Computed values

We ran DFT (r2SCAN) on orthorhombic BaPd3Sb [Imma] and found that its density is 7.99 g/cm³, its energy above competing phases is 41 meV/atom, its cohesive energy is 4.08 eV/atom and its states at Fermi level is 0.34 per eV per atom.